Q: What does r²SCAN give for Ca2Pd3CuSb4 (space group P-4m2)?
A: The T$_{vis}$ of a 10 nm film is 56 %, the width of the photon-energy range with hyperbolic dispersion is 0.00 eV and the interband ε$_2$ averaged over 800–2500 nm is 32.

Q: What does r2SCAN+rVV10 give for barium yttrium selenide (Ba$_2$YSe$_3$) (space group P-3m1, #164)?
A: The T$_{vis}$ of a 10 nm film is 94 %, the width of the photon-energy range with hyperbolic dispersion is 0.19 eV and the interband ε$_2$ averaged over 800–2500 nm is 8.2.